Calculated properties

crystal  space group  system  theory  remark  result
bixbyite diindium trioxide  -  Ru replacing In (Ru_{In}), charge +2, spin 3/2, on the In site with 6 O at a mean 2.18 Å, about S6 symmetry, nucleus: In with 6 O at 2.11 to 2.24 Å, 3.85 Å from the atom with the most spin, mean of 6 alike  HSE06  -  ¹¹⁵In nuclear quadrupole coupling constant -140 MHz; EFG asymmetry (V_xx − V_yy)/V_zz 0.30; Voronoi spin population of the atom 0.001 electrons; PAW-sphere p spin population of the atom 0.001 electrons; d-projected spin magnetization within the atom's PAW sphere 0.001 electrons
monoclinic indium gallium zinc oxide (InGaZnO4)  P2/m  vacancy–Hf defect pair (V_{Zn}–Hf_{In}), Ga and Zn ordered in rows, charge 0, spin 1/2, on the In site with 6 O at a mean 2.19 Å, about C1 symmetry, nucleus: In with 6 O at 2.11 to 2.24 Å, 4.75 Å from the atom with the most spin  r²SCAN on HSE06 geometries  this charge is never the stable one; the sign means little, as η is near 1  ¹¹⁵In nuclear quadrupole coupling constant 166 MHz